We ran r2SCAN on a random wurtzite Zn0.667Mg0.333O alloy and found that its lattice constant a is 3.246 Å, its lattice constant c is 5.176 Å, its mean Mg-O bond distance is 1.966 Å and its mean O-Zn bond distance is 1.976 Å.